compound; symmetry; case; theory; remark; result
CuPdCl4; P-1; -; r2SCAN+rVV10; -; valence-band separation E_v1 − E_v2 within the VBM spin channel 0.00 eV
Mn2Ni5Pt; Pbam; -; r2SCAN+SOC; -; "Mn orbital moment for magnetization along the a axis 0.014 μ_B; Pt orbital moment for magnetization along the a axis 0.045 μ_B; orbital magnetic moment of manganese with spins along the b axis 0.014 μ_B; orbital magnetic moment of platinum with spins along the b axis 0.042 μ_B"
barium squarate; I4/mcm; temp. 600 K; r²SCAN; -; phonon frequency below which 90% of the heat is carried 192 cm⁻¹
Ag2TeSeS2; Cc; -; r2SCAN+rVV10; -; "Ag root mean square displacement (1D RMSD) at 298 K 0.193 Å; Te root mean square displacement (1D RMSD) at 298 K 0.127 Å; Se root mean square displacement (1D RMSD) at 298 K 0.137 Å; S root mean square displacement (1D RMSD) at 298 K 0.142 Å"
I-42d MgSiAs2(001) on I-42d ZnSnP2(100), fit 3; -; -; r2SCAN+rVV10; not checked against measurements; "valence-band offset (MgSiAs2 minus ZnSnP2) -0.03 eV; conduction-band offset (MgSiAs2 minus ZnSnP2) 0.12 eV"
Na2CdOsO6; P2_1/c; -; r²SCAN; -; "principal component of the electric field gradient at the osmium site -0.54 ×10²¹ V/m²; (V_xx − V_yy)/V_zz at the Os site 0.97; magnitude of the Os quadrupole coupling constant 11.2 MHz; highest zero-field quadrupole resonance frequency of the Os nuclei 6.40 MHz"
CuAuIn2S4; Fmm2; -; r²SCAN; -; "RMS atomic displacement (Cu, a axis, 298 K) 0.150 Å; Cu rms displacement from equilibrium along b, ⟨u_b²⟩^(1/2), at 298 K 0.138 Å; Cu c-axis RMS displacement at 298 K 0.139 Å; RMS atomic displacement (Au, a axis, 298 K) 0.115 Å; Au rms displacement from equilibrium along b, ⟨u_b²⟩^(1/2), at 298 K 0.146 Å; Au c-axis RMS displacement at 298 K 0.144 Å"
In3PO4; P63; interstitial In, in the growth that favours it most; r2SCAN with HSE06 band edges; -; formation energy in the +1 charge state with the Fermi level at the valence band maximum 0.21 eV
RbFe(SeO3)(SeO4); R-3m; -; r2SCAN+SOC; -; "anisotropy constant K 0.0084 MJ/m³; magnetocrystalline anisotropy energy 0.0091 meV per magnetic atom"
Cu2ZnIrO6; R3; -; r²SCAN; -; N(E_F) with SOC 0.12 per eV per atom
Sc2ZnSn; P4/mmm; -; r²SCAN; -; maximum magnon velocity 25 km s⁻¹
Tl2PaSnSe4; P2/m; -; r2SCAN+rVV10; -; net magnetic moment μ 0.00 μB per atom
ordered Mg0.2Hg0.8S; I-4m2; hole carriers; HSE06+SOC; -; "highest power factor normalised by the relaxation time at 300 K 9.0 ×10¹⁰ W/(m K² s); highest power factor normalised by the relaxation time at 600 K 20 ×10¹⁰ W/(m K² s); highest power factor normalised by the relaxation time at 900 K 35 ×10¹⁰ W/(m K² s)"
Mn4FeGa; C2/m; -; r2SCAN+SOC; -; "orbital moment of Fe for c-axis magnetisation 0.038 μ_B; orbital magnetic moment of iron with spins along the b axis 0.039 μ_B"
CaOsSi; P4/nmm; -; r²SCAN; -; "principal component of the electric field gradient at the osmium site 32.7 ×10²¹ V/m²; (V_xx − V_yy)/V_zz at the Os site 0.00"
KAuPSe2S; C2/m; -; r2SCAN+rVV10; -; "magnitude of the Au quadrupole coupling constant 629 MHz; highest zero-field quadrupole resonance frequency of the Au nuclei 315 MHz"
Ni2Pd6Ag; P-6m2; -; r²SCAN; -; N(E_F) 0.65 per eV per atom
In2Se5; Cc; -; HSE06+SOC; -; "intrinsic thermopower along the most conductive direction at 900 K -979 μV K⁻¹; Seebeck coeff. (intrinsic, 2nd most conductive direction, 900 K) -446 μV K⁻¹; intrinsic thermopower along the third most conductive direction at 900 K -750 μV K⁻¹"
Nb6VCr; I4/mmm; -; r2SCAN+SOC; -; V orbital moment for magnetization along the a axis -0.050 μ_B
ZnVP2O7; P-1; -; r2SCAN+SOC; -; "m_L(V) with the spin axis along [1 0.14 −0.65] -0.028 μ_B; m_L(V) with the spin axis along [−0.27 1 0.04] -0.028 μ_B"
NbRhPdAu; I-4m2; 197Au Mössbauer spectrum; r²SCAN; -; "nuclear quadrupole splitting of Au -1.46 mm/s; principal component of the electric field gradient at the gold site -13.7 ×10²¹ V/m²; (V_xx − V_yy)/V_zz at the Au site 0.00"
LaYPt2Si2; P-3m1; -; r²SCAN; -; "principal component of the electric field gradient at the platinum site 25.8 ×10²¹ V/m²; (V_xx − V_yy)/V_zz at the Pt site 0.00"
ordered Mg0.2Zn0.8Te; P3m1; hole carriers; HSE06+SOC; -; "S at carrier concentration 1e+18 cm⁻³ and T = 300 K 360 μV K⁻¹; S at carrier concentration 1e+19 cm⁻³ and T = 300 K 180 μV K⁻¹; S at carrier concentration 1e+20 cm⁻³ and T = 300 K 105 μV K⁻¹; S at carrier concentration 1e+21 cm⁻³ and T = 300 K 28 μV K⁻¹"
SrHf4(PO4)6; R-3; temp. 300 K; r²SCAN; -; phonon frequency below which 90% of the heat is carried 173 cm⁻¹
Ba2HfO4; I4/mmm; interstitial Ba, in the growth that favours it most; r2SCAN with HSE06 band edges; -; "formation energy in the +2 charge state with the Fermi level at the valence band maximum -2.95 eV; formation energy in the 0 charge state with the Fermi level at the valence band maximum 6.02 eV"
dicalcium ruthenate; Cmce; -; r²SCAN; -; Curie point temperature 198 K
Ti2FeNiSb2; R3m; -; HSE06+SOC; -; intrinsic conductivity per unit relaxation time (σ/τ) at T = 900 K 0.0026 ×10¹⁸ per Ω m s
Rb2ScSi4O10F; I4/m; temp. 300 K; r²SCAN; -; "phonon thermal conductivity 2.0 W/mK; isotopically pure lattice thermal conductivity 2.0 W/mK; lattice thermal conductivity of a polycrystal with 100 nm grains 1.8 W/mK; lattice thermal diffusivity 1.0 mm²/s; anharmonic phonon line width in % of frequency (heat-capacity-weighted average) 2.4"
Bi12GeO20 (110) [I23]/AlInP2 (112) [P-4m2] [zincblende (110)] heterostructure; -; -; r2SCAN+rVV10 with HSE06 band edges; this method missed its lab check; conduction-band offset (Bi12GeO20 minus AlInP2) 0.03 eV
ZrTa2Co9; R-3m; -; r2SCAN+SOC; -; "orbital moment of Zr for c-axis magnetisation -0.027 μ_B; Zr orbital moment for magnetization along the a axis -0.041 μ_B"
Ba2MnHfO6; Fm-3m; -; r2SCAN+SOC; -; "Mn orbital magnetic moment (spin quantization axis along [1 1 −1]) -0.020 μ_B; Mn orbital magnetic moment (spin quantization axis along [1 −1 0]) -0.020 μ_B"
RuSbAs; Pmn2_1; hole carriers; HSE06+SOC; -; "S at carrier concentration 1e+18 cm⁻³ and T = 300 K 513 μV K⁻¹; S at carrier concentration 1e+19 cm⁻³ and T = 300 K 324 μV K⁻¹; S at carrier concentration 1e+20 cm⁻³ and T = 300 K 182 μV K⁻¹; S at carrier concentration 1e+21 cm⁻³ and T = 300 K 79 μV K⁻¹"